Computed values

compound  space group  case  method  remark  result
amorphous phase of Zr2Al2O7  -  reaction Al-O + H2 → Al-H + H-O of one molecule with one Al-O bond, at one 1.73 Å bond picked as typical, with the attacked Al bonded to 4 O, and the leaving O to 2 Al and 1 Zr at angles of 117° and 130° to the bond, with the molecule beside it, before it reacts  r2SCAN+rVV10  a learned potential made the glass; other bonds change too  net atomic charge on the attacked Al (Bader) 2.48 e; leaving O Bader charge -1.54 e; q_Bader(attacking H of the molecule) -0.10 e; QTAIM charge of the transferred H atom 0.09 e
amorphous Ga-Zn mixed oxide with a molar Ga-to-Zn ratio of 2:1  -  14 O atoms (those within 4 Å of the defect) at an O vacancy holding one H (charge +1; as H on metal; the missing O was bonded to 2 Ga and 2 Zn; nearest metals Ga at 2.2 Å, Zn at 2.4 Å, Ga at 2.4 Å, Zn at 2.6 Å and Ga at 3.5 Å)  DFT (r2SCAN)  not checked against measurements; a learned potential made the glass; without the cell's charged background, about 0.2 eV higher per unit of positive charge  average defect-induced change in the initial-state O 1s binding energy of the same atoms 0.12 eV
the reactant complex of the gas-phase ligand exchange WHCl4 + AlH3 → WH2Cl3 + AlH2Cl  -  doublet  ωB97X-D3(BJ)  -  ΔS(298 K, 1 bar) relative to separated reactants -162.8 J/(mol K); additional inter-reactant W–Al bond distance 2.79 Å; W-Al MBO (additional reactant–reactant bond) 0.41; additional inter-reactant H–Al bond distance 1.73 Å; H-Al MBO (additional reactant–reactant bond) 0.38; overall charge on the first reactant's atoms by Hirshfeld (stockholder) partitioning -0.07 e
monoclinic As2Se3  C2/m  vanadium replacing As, on the 4i site with 6 Se neighbours at a mean 2.68 Å  r2SCAN+rVV10 with HSE06 band edges  less sure for a partly filled d or f shell; this method missed its lab check  trap level Et − Ev (+/0) 0.21 eV; trap depth Ec − Et (+/0) 0.85 eV
the aqueous cleavage of the Si-Si bond of SiH(SiH3)2-SiH3 (a cluster model of silicon) by HF2⁻  -  6 further explicit waters, etchant at 1 mol/L, associative path  ωB97M-V/SMD//B3LYP-D4  this method missed its lab check; no saddle was found, so a constrained structure stands in for it  G_rel of the second TS (Si–Si bond rupture, 25 °C, zero at the isolated reactants) 123.8 kJ mol⁻¹
sinoite (Si2N2O)  -  Co replacing Si, charge 0, spin 5/2, about C1 symmetry, nucleus: Co with 1 O at 1.78 Å and 3 N at 1.81 to 1.84 Å, part of the defect and with the most spin  PBEsol on HSE06 geometries  not checked against measurements  ⁵⁹Co nuclear quadrupole coupling constant 29.6 MHz
β-Si3N4  -  Ta replacing Si  hybrid DFT (HSE06)  -  distance between Ta and its nearest neighbor N in the -3 charge state 1.79 Å; magnitude of the Ta displacement from its lattice site for defect charge -3 0.80 Å
ScF3(100) at its fivefold site  -  ligand transfer F* + BBr3 → Br* + BFBr2, which hands Br to a top Sc atom (originally bonded to 5 F), 1.62 nm² cell  HSE06-D3(BJ)//r2SCAN+rVV10  r2SCAN+rVV10 missed its lab check on barriers; a higher saddle may lie on the way; a lower path may exist; a more strongly bound state lies off this path; the saddle covers only a later part of the step  overall activation energy with desorption included, taken as the largest climb from any state to a later one 1.42 eV
MgO  Fm-3m  N on O's site next to Ti on Mg's site, charge +1, C4v symmetry, atom: the defect's N, with 1 Ti and 5 Mg as neighbours  DFT (r2SCAN)  -  single-atom spring constant k_max along the stiffest direction with all other atoms clamped 28.6 eV/Å²; second-largest eigenvalue of the single-atom Hessian (all other atoms frozen) 14.9 eV/Å²; on-site force constant along the softest direction (all other atoms fixed) 14.8 eV/Å²
hexagonal SiC  P6_3mc  Mo substituting for Si at the C-core basal-plane 30° Shockley partial, 4H polytype, Burgers vector 1/3⟨1-100⟩, line along ⟨11-20⟩, glide plane (0001), core structure: glide set, with its core atoms paired along the line, one defect per 12.3 Å of line  DFT (r2SCAN)  not checked against measurements  (+1/0) transition level above the bulk valence band maximum for the defect at the dislocation core 0.81 eV; (0/-1) transition level above the bulk valence band maximum for the defect at the dislocation core 1.51 eV; charge transition level ε(+2/+1) in the bulk, relative to the VBM 0.33 eV; charge transition level ε(+1/0) in the bulk, relative to the VBM 0.88 eV
amorphous Ga-Zn mixed oxide with a molar Ga-to-Zn ratio of 1:2  -  O atom (bonded to 4 Zn; 3.67 Å from the defect) at an O vacancy holding one H (charge -1; as H on metal; the missing O was bonded to 1 Ga and 2 Zn; nearest metals Zn at 1.4 Å, Ga at 1.6 Å, Zn at 2.3 Å, Zn at 3.2 Å and Zn at 3.3 Å)  DFT (r2SCAN)  not checked against measurements; a learned potential made the glass; metals trap two of the electrons, and in HSE06 such forms are almost never as stable as charge +1; without the cell's charged background, about 0.2 eV higher per unit of positive charge; with the core hole its sign may differ  initial-state O 1s core-level shift (CLS) from the mean O binding energy in the defect-free film -0.43 eV; initial-state chemical shift of the O 1s XPS binding energy from the same atom's defect-free value 0.00 eV
3C polytype of SiC (F-43m) with thallium substituting for 3.12% of the silicon at a dopant density of 1.5×10²¹ cm⁻³  -  periodic array of neutral dopants, at the undoped r2SCAN lattice, no spin-orbit coupling  LAK on r2SCAN geometries  not checked against measurements; its carriers are neither clearly free nor bound  ΔE_CBM (doped minus undoped, host cores aligned) 0.143 eV; Bloch character retained by the conduction band edge 94 %; percentage contribution of thallium to the conduction band minimum (CBM) 3.0 %; spin splitting at the bottom of the conduction band (E_minority − E_majority) 0.001 eV
MoOCl4/SiCl4/H2 thermal ALD of MoSi2 on Mo/Si-terminated tetragonal MoSi2(110)  -  doses: 10 Pa for 2 s then 100 Pa for 10 s then 100 Pa for 10 s, with 5 s purges  a mean-field microkinetic model on RPBE//rev-vdW-DF2 (worse than guessing on published processes)  this model missed its lab check; etching; that may be false, as this functional puts deposition too far uphill; etching may be this functional's error  net per-cycle Mo growth at 300 °C -0.41 atoms/nm²; net per-cycle Si growth at 300 °C -0.82 atoms/nm²
alpha-Al2O3  R-3c  Au on Al's site, charge +1, spin 1/2, about C1 symmetry, nucleus: Au with 6 O at 1.97 to 2.16 Å, part of the defect and with the most spin  DD-PBE0 on HSE06 geometries  -  integrated spin magnetization in the atom's Voronoi volume 0.416 electrons
amorphous In-Zn oxide (In:Zn = 5:1)  -  O atom (bonded to 3 In and 1 Zn at 2.08 to 2.17 Å), defect-free, quenched sample 4  LAK on r2SCAN geometries  such values missed their lab check; a learned potential made the glass  C_Q (e²qQ/h) of ¹⁷O 2.57 MHz
GaN  -  Zn–Al complex (Zn_Ga–Al_Ga), net spin 1 μB at charge 0 and 0 μB at charge -1  DFT (r2SCAN)  depends on the cell's size; such barriers missed their lab check, and real ones can be far lower  classical h⁺ capture barrier (CCD curve crossing, q_initial = -1) 0.00 eV; ΔEb for h⁺ capture (Marcus), initial charge state -1 0.00 eV
H-capped Si0.5Ge0.5(100)-(2×1) surface (one H per dimer atom) to which 1.6 O per nm² have been added  -  recoil ejection of SiHO from the surface, kick along the outward normal to the group SiHO as a whole with ligands that it shared with its neighbours, which has 2 Si-Ge and 1 O-Si bonds to the surface and whose Si lies 1.36 Å below the highest atom, 1.22 nm² cell at 0 K, one trajectory after a recoil of 10.34 eV  r2SCAN molecular dynamics  -  attractive force drawing SiHO back to the surface after 8.19 fs 5.28 eV/Å; attractive force drawing SiHO back to the surface after 17.11 fs 5.17 eV/Å; attractive force drawing SiHO back to the surface after 29.11 fs 2.87 eV/Å; attractive force drawing SiHO back to the surface after 42.61 fs 1.34 eV/Å; attractive force drawing SiHO back to the surface after 57.61 fs 1.24 eV/Å; attractive force drawing SiHO back to the surface after 74.11 fs 0.81 eV/Å
surface step Rh(acac)(CO)2* → Rh(CO)2* + acac* on the rhodium (111) surface predosed with 11.4 Al per nm²  -  1.57 nm² cell, acac: acetylacetonate  r2SCAN+rVV10//rev-vdW-DF2  the same calculation in rev-vdW-DF2 missed its lab check on clean surfaces' barriers; the surface itself rearranges; a bond is so stretched that an adsorbate may be little more than its pieces; it may split as it lands; the layer has a lower arrangement that the search missed; the barrier may be far too high, as the path may not begin at the reactant's lowest pose; the layer rearranges into a higher form than its reference, and a lower one may exist; the search may have missed a lower arrangement of the layer; the slab's lower magnetic state isn't used  activation energy from the adsorbed reactant 0.48 eV
OH-terminated α-cristobalite SiO2(101) with 4.9 single Si-OH groups per nm²  -  band of the O-H stretch of weakly hydrogen-bonded OH bonded to Si (the lower in wavenumber of 2 such; one mode per cell) at the reacting site before the step O-H* + Ru(EtCp)(dmpd) → O-Ru(EtCp)* + Hdmpd (dmpd = 2,4-dimethylpentadienyl), 1.6 nm² cell  rev-vdW-DF2  such values missed their lab check in r2SCAN+rVV10  harmonic normal-mode frequency 3540 cm⁻¹
formation of Nb((CH3)3CNH)(N(CH3)2)3(NH2NH) from Nb((CH3)3CN)(N(CH3)2)3 and N2H4 in the gas phase  -  -  PBE0-D3(BJ)//ωB97X-D3(BJ)  not checked against measurements  ΔrH(298 K) -32.9 kJ mol⁻¹
InP  -  P–Cd complex (P_In–Cd_In), charge -1, C1 symmetry, local vibrational mode: the 4th highest of 10, mostly of atoms other than the defect's P, in a phonon gap  DFT (r2SCAN)  -  modal kinetic energy fraction (one P at 2.28 Å from the defect P) 0.24; fraction of the mode's kinetic energy on a nearby P atom (largest contribution among 3 such atoms) 0.21; modal kinetic energy fraction (one P at 2.26 Å from the defect P) 0.14; fractional contribution of a nearby phosphorus atom to the kinetic energy of the mode (2nd highest of 3 such contributions) 0.07; fraction of the mode's kinetic energy on a nearby P atom (3rd largest contribution among 3 such atoms) 0.06; modal kinetic energy fraction (one P at 2.23 Å from the defect P) 0.04
tetragonal Al3Zr  I4/mmm  free-standing (001) slab, 1.94 nm thick,, D023 structure, 13 atomic layers, both faces Al-terminated and cut 2.14 Å above the next Al/Zr layer  DFT (r2SCAN)  -  g(EF), electronic density of states per atom at the Fermi level 0.428 states/(eV atom)
tetragonal Mo2N  I4_1/amd  free-standing (101) slab, 1.12 nm thick,, 18 atomic layers, both faces Mo-terminated and cut 0.94 Å above the next Mo/N layer  RPBE on rescaled r2SCAN geometries  -  g(EF), electronic density of states per atom at the Fermi level 0.721 states/(eV atom)
hexagonal Hf  P6_3/mmc  interstitial Pd (Pd_i) diffusion  DFT (r2SCAN)  not checked against measurements  solution energy at the highest saddle point, relative to bulk Pd 1.80 eV